Calculated properties

WAu<sub>3</sub> in No. 225; EAM (force field) (remark: doubtful: the cell and its end members may not have kept one structure); ΔE<sub>mix</sub> vs. Im-3m W and Im-3m Au: 416.1 meV/atom